First-principles data

compound & symmetry & system & theory & net spin moment of the cell [μB] & largest spin moment on one atom [μB] \\
\hline
zinc-blende ZnS & F4̄3m & neutral H at an interstitial site (Hᵢ), 32-atom simulation cell & GGA-PBEsol & 0.926 & 0.200 \\
Na₄BaS₂I₂ & P4/mmm & Te atom occupying an I lattice site (TeI) (4-fold site), 12.5% Te-doped & GGA-PBE & 0.981 & 0.204 \\
B3AlP4 & P-4m2 & neutral P vacancy (next to 2 B), 32-atom cell & PBEsol+D3(BJ) & 0.958 & 0.054 \\
RbMgH3 & Pm-3m & neutral H vacancy, 40-atom cell & GGA-PBEsol & 0.999 & 0.034 \\